a-In2O3-SnO2-SiO2 (molar ratio 65.3:24.8:9.9) by r²SCAN with HSE06's shift (remark: a learned potential made the glass) → n at 633 nm 2.082
a-SnO2-ZnO-SiO2 (molar ratio 70:25:5) by r²SCAN with HSE06's shift (remark: a learned potential made the glass) → n at 633 nm 2.040